## SiGe (F-43m) with Mg on 6.25% of the Ge sites (1.5×10²¹ cm⁻³), ordered alloy, periodic array of neutral dopants, at the undoped r2SCAN lattice, no spin-orbit coupling
DFT (r2SCAN) results
remark: the same calculation in HSE06 missed its lab check
conductivity effective mass of the undoped host with the same number of holes in the rigid-band model: 0.390 m_e
unscreened plasma energy of the undoped host in the rigid-band approximation at the same hole concentration: 3.22 eV

## cubic GaAs (F-43m, #216), Zn interstitial at the As-core Lomer dislocation, Burgers vector 1/2⟨110⟩, line along ⟨110⟩, glide plane (001), core structure: 5/7 ring, one defect per 16.0 Å of line
DFT (r2SCAN) results
remark: this method missed its lab check in Si; may be much too strong, as the cell's other dislocations add to the shear; the crystal between the cell's cores is strongly sheared
binding energy to the dislocation in charge state 0 (positive = attractive): 1.41 eV

## amorphous Ga-Zn oxide (Ga:Zn = 5:1), O atom (bonded to 2 Ga and 1 Zn; 3.93 Å from the defect) at an O vacancy holding one H (charge +1; as H on metal; the missing O was bonded to 3 Ga; nearest metals Ga at 1.9 Å, Ga at 2.0 Å, Ga at 2.1 Å, Ga at 3.0 Å and Ga at 3.5 Å)
HSE06 on r2SCAN geometries results
remark: such values missed their lab check; a learned potential made the glass; the sign means little, as η is near 1
C_Q(¹⁷O): 4.62 MHz

## 4H-SiC, silicon vacancy defect complexed with substitutional vanadium on the silicon site, Si h site and Si k site, spin polarization 0 μB at q=+1, 1 μB at q=0, metastable atomic arrangement at q=+1
hybrid DFT (HSE06) results
remark: the same atoms are lower as another defect; the spin is unsure; may be a broken-symmetry spin state; such values missed their lab check
emission FWHM at 0 K for electron capture in charge state +1: 0.36 eV

## porous OSG low-k dielectric (SiCOH) with Si:CH3 = 3:2 (represented by Si27C18O45H54), reaction Si-CH3 + CH3OH → Si-OCH3 + CH4 of one molecule with one Si-CH3 bond, at the bond with the lowest TS energy found
r2SCAN on r2SCAN+rVV10 geometries results
remark: barely checked against measurements; the glass is a bond-switching model; probably about 0.2 eV too low, to judge by coupled cluster on molecules
activation energy Ea from the lowest-energy pre-reaction state at the bond: 2.07 eV

## the aqueous cleavage of the Ge-O bond of Ge(OH)3-OSiH3 (a cluster model of SiGe's oxide) by acid hydrolysis with H3O⁺, 4 further explicit waters, etchant at 1 mol/L, associative path
r2SCAN-D4/SMD//B3LYP-D4 results
remark: this method missed its lab check; in ωB97M-V/SMD it lies below a neighboring minimum, so is no barrier from that side; probably too high, as the hydronium must stay beside the bond
TS3 free energy referenced to the free reactants (H transfer, 25 °C): 38.1 kJ mol⁻¹
TS4 Gibbs energy ΔG referenced to the separate reactants at 25 °C (Ge–O bond rupture): 45.6 kJ mol⁻¹

## cubic Y2O3, substitutional fluorine on the oxygen site complexed with substitutional calcium on the yttrium site, charge +1, spin 1/2, on the Y site with 6 O at a mean 2.28 Å, about C1 symmetry, nucleus: Y with 6 O at 2.22 to 2.31 Å, 2.31 Å from the atom with the most spin
PBEsol on HSE06 geometries results
Voronoi spin population of the atom: -0.008 electrons

## Aurivillius-phase SrBi2Ta2O9 (Cmc21, #36), fluorine interstitial
r2SCAN with HSE06 band edges results
remark: a lower state may be missing; the guest may have taken a host atom's site; a further charge may be stable
highest stable charge state: 4 e

## rutile SnO2(110) bearing terminal and bridging OH at 4.7 and 4.7 nm⁻² respectively, Ti atom (in Cl3Ti; bonded to 3 Cl, and to 2 O of the surface) of the adsorbed product of the step O-H* + TiCl4 → O-TiCl3* + HCl, areal coverage of 0.78 per square nanometer
PBEsol ΔSCF on r2SCAN+rVV10 geometries results
remark: not checked against measurements; the product may have lower forms; less sure for a transition metal in a compound
XPS chemical shift of Ti 2p3/2 vs. Ti bonded to 4 Cl in TiCl4(g): -2.24 eV

## amorphous phase of In-Ga-Zn-O with 2:1:3 cation stoichiometry, In atom (neighbours O at 2.08, 2.21, 2.24 and 2.27 Å; H at 1.79 Å; nearest metal In at 3.31 Å; 1.79 Å from the defect) at an O vacancy holding one H (charge +1; as H on metal; the missing O was bonded to 3 In and 1 Zn; nearest metals In at 2.0 Å, Zn at 2.3 Å, In at 2.4 Å, In at 2.5 Å and Zn at 2.8 Å)
LAK on r2SCAN geometries results
remark: such values missed their lab check, which had only other elements; a learned potential made the glass
C_Q(¹¹⁵In): -414 MHz
asymmetry parameter η of the electric field gradient tensor: 0.26

## α-cristobalite SiO2(101) with 4.9 single silanols per nm², reaction O-Ti(C5H5)(NMe2)2* + H2O → O-Ti(C5H5)(NMe2)(OH)* + HNMe2 (co-reactant's ligand exchange; following O-H* + TiCp(NMe2)3 → O-Ti(C5H5)(NMe2)2* + HNMe2; the grafted Ti is bonded to one O of the surface), 1.63 nm² cell
r2SCAN+rVV10 results
final-state Ti–O bond length (new bond): 1.83 Å
final-state H–O bond length (new bond): 0.98 Å

## gaseous Cr(CO)4(N2), name: tetracarbonyl(dinitrogen)chromium
B2GP-PLYP-D3(BJ)//ωB97X-D3(BJ) results
remark: not checked against measurements; spin-contaminated; this method's vertical and adiabatic electronic energies are in an impossible order, so at least one is poor
adiabatic electron affinity (EA_a): 1.37 eV

## outward diffusion of F at the Si-terminated Mo3Si(110) surface, the most weakly bound atom of an adsorbed layer of 10.3 F atoms/nm² (7 per cell), with the others left on the surface, from its most stable site up to 2.15 Å deep to that on the surface
RPBE + harmonic transition-state theory on rescaled rev-vdW-DF2 geometries and vibrations results
remark: not checked against measurements; the saddle leads to a state with another adatom moved
common logarithm of the first-order rate constant (s⁻¹) at 200 °C: 10.6
common logarithm of the first-order rate constant (s⁻¹) at 300 °C: 11.1
common logarithm of the first-order rate constant (s⁻¹) at 400 °C: 11.4

## rutile TiO2 (P42/mnm, #136), substitutional fluorine on the oxygen site complexed with substitutional fluorine on the oxygen site, charge +1, spin 1/2, about C1 symmetry, nucleus: F with 3 Ti at 2.12 to 2.14 Å, part of the defect, 4.06 Å from the atom with the most spin
r2SCAN on HSE06 geometries results
remark: this charge is never the stable one
Voronoi spin population of the atom: 0.000 electrons

## the reaction Hf(cyclo[C(CH2)CHCHCHCH])(MeCp)* → Hf(MeCp)* + cyclo[C(CH2)CHCHCHCH]* on Hf/N-terminated HfN(100)
rev-vdW-DF2 results
remark: this method missed its lab check; an adsorbate's ring lies on the surface, and has nearly left its metal; the barrier may be far too high, as the path may not begin at the reactant's lowest pose; DFT didn't follow the whole path
activation energy from the adsorbed reactant: 1.51 eV

## amorphous Si3N4 surface with 4.3 NH2 and 4.3 NH groups per nm², C atom (in a molecule with no bond to the surface; bonded to 3 H and C) of intact adsorbed acetic acid, areal coverage of 0.86 per square nanometer
PBEsol ΔSCF on r2SCAN+rVV10 geometries results
remark: its lab check passed, but had no case like this; one small patch, and a learned potential made the glass; the surface is metastable, as it has a lower form
C 1s binding energy (referenced to the vacuum level of the adsorbate-free surface, calibrated to one measured line): 289.37 eV